Calculated properties

We ran LAK on r2SCAN geometries on an O atom (bonded to 3 Ga; 3.68 Å from the defect) at interstitial H (charge +1; as a hydroxyl; nearest metals Ga at 2.5 Å, Zn at 2.6 Å, Ga at 3.2 Å, Zn at 3.3 Å and Ga at 3.3 Å) in amorphous Ga-Zn mixed oxide with a molar Ga-to-Zn ratio of 2:1 (remark: such values missed their lab check; a learned potential made the glass; includes a lasting rearrangement of the glass) and found that its quadrupole coupling C_Q of ¹⁷O is 6.00 MHz.